r2SCAN+rVV10 predicts that hafnium oxide (010) (Pbca)/tetragonal Ba$_{4}$Sb$_{2}$O(001) has an ideal work of separation of 1.09 J m⁻², a smallest cross-interface atomic separation of 2.51 Å and a dipole-induced potential shift at the interface of 1.29 eV.